DFT results

hexagonal LaThCu₄ (P6/mmm) by r2SCAN meta-GGA => D_calc 8.64 g/cm³, energy above the lowest-energy combination of other phases 4 meV per atom, cohesion energy 4.43 eV/atom, DOS at the Fermi level 0.61 per eV per atom
HgCdO2 (C2/m) by r2SCAN+rVV10 => D_calc 9.52 g/cm³, energy above the lowest-energy combination of other phases -13 meV per atom, cohesion energy 2.84 eV/atom